Lu₅Te₇ in C2/m; DFT-r2SCAN; average volume per atom: 31 A^3/atom
Pd₃₂C in P4̄3m, no spin; DFT-r2SCAN; average volume per atom: 15 A^3/atom
CdBeGe₂P₄ in I4̄; r2SCANh; calculated minimum direct band gap: 2.07 eV; calculated band-gap energy (incl. SOC): 1.74 eV; calculated density: 4.10 g/cm³; signed distance to the hull of all other phases (positive above): 45 meV per atom
Ba3Zr2O6 in I4/mmm; DFT-r2SCAN; average volume per atom: 18 A^3/atom
AlZn₂CuSe₄ in I4̄; r2SCAN+rVV10; calculated density: 5.10 g/cm³; signed distance to the hull of all other phases (positive above): 2 meV per atom; E_coh per atom: 3.54 eV per atom
(110)-oriented NiAs₂O₄ surface in P4₂/mbc; r2SCAN+U; adsorption energy of atomic hydrogen on a surface anion: 0.82 eV
Pt9Ag17As in R3m, (10-14) surface; DFT-r2SCAN; surface formation energy: 1.2 J/m²
DySbTe₃ in P2/m; DFT-HSE06 (remark: 4f levels left out); calculated band gap E_g: 0.9 eV
CoCd₁₆Hg₁₅O₁₆Se₁₆ in P1; DFT-HSE06; calculated band gap E_g: 0.3 eV
LiNbO3-type SnZnO₃ in R3c; a search for surface states (r2SCAN); calculated band gap narrowing due to unoccupied surface states: 0.00 eV; calculated extent of occupied surface states into the band gap: 0.57 eV; calculated portion of the bandgap spanned by surface states: 0.57 eV
TaBa₂Li₃N₄ in C2/c, point defect V_N⁰; DFT-r2SCAN; total magnetic moment change ΔM upon vacancy formation: 1 Bohr magnetons
Bi₂RhSr in P4/nmm; r2SCAN+rVV10; average volume per atom: 28 A^3/atom